Formula  Symmetry  Method  Color coordinate L*  Colour parameter a*  CIELAB b* (+ yellow, − blue)  Chroma C*
Ca1 Ga7  C2/m, no. 12  r²SCAN  90  -1  0.00  1